Task: estimate the MS2 result for Li₃Sb₂Y [P-3m1, no. 164].
Answer: density of states within about 0.2 eV of the Fermi level 0.050 states/eV per atom

Task: estimate the rVV10 result for Mo3SSe3Te2 [P3m1].
Answer: density of states within about 0.2 eV of the Fermi level 0.398 states/eV per atom, shear modulus (Hill average) 17.14 GPa, Young's modulus (Hill average) 45.55 GPa, elastic constant C11 134.8 GPa, elastic constant C12 9.42 GPa and elastic constant C13 25.27 GPa

Q: What does rSCAN give for Au₂NbV [P4/mmm, no. 123] ((110) biaxial strain, ε = -0.75%)?
A: The density of states within about 0.2 eV of the Fermi level is 1.046 states/eV per atom and the mean Fermi velocity is 3.448 10⁵ m/s.

Task: estimate the HISS result for In₄N₂PSb [Pm, no. 6].
Answer: density of states within about 0.2 eV of the Fermi level 0.045 states/eV per atom

Task: estimate the rSCAN result for MgScPtAu [F-43m].
Answer: density of states within about 0.2 eV of the Fermi level 0.471 states/eV per atom and mean Fermi velocity 8.281 10⁵ m/s

Task: estimate the WC result for ZrHf2Ru3 [P4/mmm] (on the lattice of ZrTi2Ru3).
Answer: density of states within about 0.2 eV of the Fermi level 0.256 states/eV per atom

Task: estimate the DFT (LDA) result for GeSb₂Se₂Te₂ [R-3m, no. 166] ((10-10) biaxial strain, ε = -1%).
Answer: density of states within about 0.2 eV of the Fermi level 0.136 states/eV per atom, energy relative to the unstrained cell 1.726 meV/atom and mean in-plane stress, positive in tension -0.933 GPa

Q: What does DFT (LDA) give for AlIrRhZn [F-43m, no. 216] ((110) biaxial strain, ε = -2.4%)?
A: The density of states within about 0.2 eV of the Fermi level is 0.237 states/eV per atom, the mean Fermi velocity is 9.387 10⁵ m/s, the energy relative to the unstrained cell is 23.78 meV/atom and the mean in-plane stress, positive in tension is -12.68 GPa.

Task: estimate the DFT-HSE06 result for F₆RaRb [Pm-3, no. 200] ([001] axis strained by +2%, remaining dimensions unchanged) (remark: doubtful: this method may have relaxed the cell to another structure than the given one).
Answer: density of states within about 0.2 eV of the Fermi level 0.557 states/eV per atom, energy relative to the unstrained cell -37.89 meV/atom and uniaxial stress, positive in tension -5.832 GPa

Task: estimate the DFT-PBEsol result for AlC₂Zr [P4/mmm, no. 123].
Answer: density of states within about 0.2 eV of the Fermi level 0.597 states/eV per atom, mean Fermi velocity 4.514 10⁵ m/s, shear modulus (Hill average) 106.7 GPa, Young's modulus (Hill average) 271.4 GPa, elastic constant C11 360.2 GPa and elastic constant C12 136.8 GPa

Task: estimate the optB88-vdW+SOC result for AlFeMn [P4/nmm, no. 129].
Answer: density of states within about 0.2 eV of the Fermi level 1.031 states/eV per atom, largest spin moment on one atom 1.704 μB and largest orbital moment on one atom, in size 0.032 μB

Q: What does vdW-DF-cx give for Ag₂CuIn [P4/mmm, no. 123]?
A: The density of states within about 0.2 eV of the Fermi level is 0.289 states/eV per atom and the mean Fermi velocity is 11.60 10⁵ m/s.

Q: What does WC give for 1T-palladium diselenide (under uniaxial strain of -2% in the [0001] direction)?
A: The density of states within about 0.2 eV of the Fermi level is 0.418 states/eV per atom and the mean Fermi velocity is 5.291 10⁵ m/s.

Task: estimate the r²SCAN+rVV10 result for TiAl [Pnma].
Answer: density of states within about 0.2 eV of the Fermi level 0.559 states/eV per atom

Q: What does DFT-PBEsol give for CuFeZn₆ [P4/mmm, no. 123] (remark: not the ground state)?
A: The density of states within about 0.2 eV of the Fermi level is 0.472 states/eV per atom, the spin polarisation near the Fermi level is -41.14 %, the shear modulus (Hill average) is 44.34 GPa, the Young's modulus (Hill average) is 118.7 GPa, the elastic constant C11 is 149.1 GPa and the elastic constant C12 is 103.3 GPa.

Q: What does AM05 give for MoRuSi [I4mm, no. 107]?
A: The density of states within about 0.2 eV of the Fermi level is 0.584 states/eV per atom, the mean Fermi velocity is 3.859 10⁵ m/s, the Drude plasma energy (mean over directions) is 4.834 eV, the Drude plasma energy (in the basal plane) is 5.273 eV, the Drude plasma energy (along c) is 3.809 eV and the resistivity times mean free path, ρλ (mean over directions) is 10.02 10⁻¹⁶ Ω m².

Task: estimate the HSE06+D3(BJ) result for S₂Se₄Ti₃ [P3m1, no. 156].
Answer: density of states within about 0.2 eV of the Fermi level 0.118 states/eV per atom

Task: estimate the r²SCAN+rVV10 result for Hf2TiS2Se4 [P3m1] (-3% biaxial strain in the (0001) plane).
Answer: density of states within about 0.2 eV of the Fermi level 0.122 states/eV per atom

Task: estimate the DFT-HSE06 result for Co₇Ga [Fm-3m, no. 225].
Answer: density of states within about 0.2 eV of the Fermi level 0.404 states/eV per atom, spin polarisation near the Fermi level -40.75 % and largest spin moment on one atom 1.881 μB

Task: estimate the AM05 result for palladium ditelluride [P-3m1, no. 164] (under uniaxial strain of -2.25% in the [0001] direction).
Answer: density of states within about 0.2 eV of the Fermi level 0.497 states/eV per atom, mean Fermi velocity 6.803 10⁵ m/s, energy relative to the unstrained cell 2.360 meV/atom and uniaxial stress, positive in tension -1.182 GPa

Q: What does v2-sregTM give for Ti2NbZn3 [P4/mmm]?
A: The density of states within about 0.2 eV of the Fermi level is 0.914 states/eV per atom.

Q: What does DFT-PBEsol give for D022 Ni₃Ta ((100) biaxial strain, ε = +2.4%)?
A: The density of states within about 0.2 eV of the Fermi level is 0.384 states/eV per atom, the mean Fermi velocity is 4.280 10⁵ m/s, the energy relative to the unstrained cell is 11.40 meV/atom and the mean in-plane stress, positive in tension is 6.156 GPa.

Q: What does DFT-r2SCAN give for ZrRhPdPt [Pmmm]?
A: The density of states within about 0.2 eV of the Fermi level is 0.742 states/eV per atom and the mean Fermi velocity is 3.447 10⁵ m/s.

Q: What does LAK give for Zr2As [I4/mmm] (-1% uniaxial strain along [001])?
A: The density of states within about 0.2 eV of the Fermi level is 0.578 states/eV per atom.

Q: What does DFT-HSE06 give for BaHgSbH [P4/nmm]?
A: The density of states within about 0.2 eV of the Fermi level is 0.136 states/eV per atom, the elastic constant C11 is 75.36 GPa, the elastic constant C12 is 23.08 GPa, the elastic constant C13 is 25.36 GPa, the elastic constant C33 is 36.01 GPa and the elastic constant C44 is -13.35 GPa.

Q: What does TASK give for CdRh₅ [P4/mmm, no. 123] ([110] axis strained by +2.4%, remaining dimensions unchanged)?
A: The density of states within about 0.2 eV of the Fermi level is 1.287 states/eV per atom.

Task: estimate the vdW-DF2 result for CTi₃ [R-3c, no. 167] (in the Ti₃O lattice).
Answer: density of states within about 0.2 eV of the Fermi level 0.927 states/eV per atom

Task: estimate the vdW-DF3-opt1 result for Hg₃La₂Sr [P4/mmm, no. 123].
Answer: density of states within about 0.2 eV of the Fermi level 1.011 states/eV per atom

Q: What does r²SCAN-L give for CuNbRu₂ [Fm-3m, no. 225]?
A: The density of states within about 0.2 eV of the Fermi level is 1.210 states/eV per atom and the mean Fermi velocity is 3.075 10⁵ m/s.

Task: estimate the MGGAC result for MoSi₂Ti [Pmm2, no. 25].
Answer: density of states within about 0.2 eV of the Fermi level 0.417 states/eV per atom and mean Fermi velocity 5.674 10⁵ m/s

Q: What does DFT-PBEsol give for AlB2-type HfB2 [P6/mmm]?
A: The density of states within about 0.2 eV of the Fermi level is 0.098 states/eV per atom.

Q: What does TASK give for AlBi₃Ga₃P [Amm2, no. 38]?
A: The density of states within about 0.2 eV of the Fermi level is 0.035 states/eV per atom.